Calculated properties

| formula | method | remark | result |
|---|---|---|---|
| Al(111) on SiC(110) (zinc blende structure) | r²SCAN+rVV10 | - | interfacial separation 2.11 Å |
| CaO$_2$(001)/WSe$_2$(0001) | r²SCAN+rVV10 | - | ideal work of separation 0.36 J/m²; closest atomic contact across the interface 2.96 Å; potential step due to the interface dipole -0.18 eV |
| HfSiO$_4$(101)/Cu(100) | r²SCAN+rVV10 | an idealized interface; this method failed its lab check | inverse interface capacitance (electronic and ionic response) -0.3 m²/F; added EOT (electronic + ionic response) -0.1 Å |
| ZnTe(001) covered by Ru$_2$B$_3$ | DFT (r2SCAN) | - | interfacial energy γ 1.34 J/m² |
| Ti$_6$O(10$\bar{1}$0)/RhF$_3$(01$\bar{1}$2) | r²SCAN+rVV10 | - | closest atomic contact across the interface 1.89 Å; potential step due to the interface dipole -3.50 eV |
| In0.375Al0.625P/AlAs on AlAs0.6875Sb0.3125(001) | HSE06 + spin-orbit coupling | - | barrier height for electrons going from In$_{0.375}$Al$_{0.625}$P to AlAs 0.094 eV; barrier height for holes going from In$_{0.375}$Al$_{0.625}$P to AlAs -0.173 eV; calculated band gap of In$_{0.375}$Al$_{0.625}$P 1.821 eV; calculated band gap of AlAs 1.741 eV |
| film of HfO$_2$(010) (Pbca) on monoclinic HfZrO$_4$(001) [ferroelectric hafnia (100)] | r²SCAN+rVV10 with HSE06 band edges | - | barrier height for holes going from HfO$_2$ to HfZrO$_4$ -0.24 eV; barrier height for electrons going from HfZrO$_4$ to HfO$_2$ 0.05 eV |
| Ag(100)/TaON(11$\bar{1}$) | r²SCAN+rVV10 | this method failed a lab check: work of separation | ideal work of separation 0.94 J/m² |
| In(101) on TaN(001) (rock salt structure) | r²SCAN+rVV10 | - | Young contact angle θ$_Y$ 0 degrees; interfacial separation 2.72 Å |
| Pnma Sb2Se3(100) on Pnma Sb2S3(100) | r²SCAN+rVV10 with HSE06 band edges | - | barrier height for holes going from Sb$_2$Se$_3$ to Sb$_2$S$_3$ 0.24 eV; barrier height for electrons going from Sb$_2$S$_3$ to Sb$_2$Se$_3$ -0.20 eV |
| film of crystalline Zr$_3$NbN$_4$ on a-HfO$_2$ | DFT (r2SCAN) | a learned potential made the glass | workfunction of the detached gate metal 2.418 eV; unrelaxed work of adhesion 1.977 J/m² |
| film of Ru(0001) on V-terminated V$_2$AlC(0001) | r²SCAN+rVV10 | this method failed its lab check | ideal work of separation 6.14 J/m²; metal–substrate work of adhesion W$_a$ (not exceeding 2σ_metal) 6.14 J/m²; Young contact angle θ$_Y$ 27 degrees |
| SiTe$_2$(10$\bar{1}$0)/NbP(103) | r²SCAN+rVV10 | - | ideal work of separation 0.80 J/m²; closest atomic contact across the interface 2.25 Å; Φ(SiTe$_2$) − Φ(NbP) -0.44 eV |
| CuInTe$_2$(103)/CuGaTe$_2$(103), coincidence cell 2 | r²SCAN+rVV10 | - | work of separation W$_{sep}$ 1.28 J/m²; minimum atom–atom separation across the interface 2.55 Å; interface dipole barrier -0.26 eV |
| film of largely disordered LaRu on a-HfO$_2$, with 7 O/nm² at the interface | DFT (r2SCAN) | a learned potential made the glass; this method failed its lab check | effective work function 3.392 eV |
| film of AlF$_3$(10$\bar{1}$4) on InP(110) | r²SCAN+rVV10 with HSE06 band edges | - | barrier height for holes going from AlF$_3$ to InP -6.60 eV; barrier height for electrons going from InP to AlF$_3$ 2.77 eV |
| film of GaSb(111)A on WSe$_2$(0001) | r²SCAN+rVV10 with HSE06 band edges | - | barrier height for holes going from GaSb to WSe$_2$ 1.06 eV; barrier height for electrons going from WSe$_2$ to GaSb 0.26 eV |
| HfNI/In2Se3-tet heterobilayer | HSE06 with r²SCAN's spin-orbit shift | - | calculated band gap of In$_2$Se$_3$-tet 1.504 eV; calculated band gap of HfNI 1.367 eV |
| SiGe(100) covered by Au | r²SCAN with HSE06 band edges | - | n-type barrier height 0.85 eV; p-type barrier height 0.18 eV |
| amorphous-SiO$_2$/mostly crystalline HfO$_2$ interface with an oxide layer of Ag and Mg in a 75:25 ratio | DFT (r2SCAN) | a learned potential made the glass | threshold voltage shift ΔV$_{th}$ -0.831 V; thickness increase 1.841 Å; energy per cation relative to the crystalline oxide 0.087 eV |
| crystalline HfWN2 on amorphous HfO2 with 4.5 O/nm² between them | r²SCAN with HSE06 band edges | a learned potential made the glass; doubtful | p-type barrier height 3.58 eV |
| P-4m2 AlInAs2(100) [zincblende (110)] on Fd-3m Gd2Ti2O7(110) | r²SCAN+rVV10 | - | ideal work of separation 0.48 J/m²; closest atomic contact across the interface 1.76 Å; potential step due to the interface dipole 0.83 eV |
| Ir on CdSe(000-1) | r²SCAN with HSE06 band edges | this method failed a lab check: a barrier's change between two contacts on one III–V crystal; this method failed a lab check: a barrier's change between two nitrides or other such compounds on Si or Ge | n-type barrier height 0.52 eV; p-type barrier height 0.89 eV |
| film of rhombohedral Ga$_2$O$_3$(01$\bar{1}$2) on YScO$_3$(110) | r²SCAN+rVV10 with HSE06 band edges | - | barrier height for holes going from Ga$_2$O$_3$ to YScO$_3$ -0.94 eV; barrier height for electrons going from YScO$_3$ to Ga$_2$O$_3$ -2.61 eV |